Simulation summary

Compound  Symmetry  Functional  Cell volume per atom [Å^3/atom]
orthorhombic Cl₇Co₂Cs₃O₄  Amm2  r²SCAN+U+rVV10  25